Calculated properties

* Cu2CrGeSe4 (I-42m, No. 121): DFT-LDA (remark: doubtful: it includes the strain energy of another functional's geometry) formation energy -0.04 eV/atom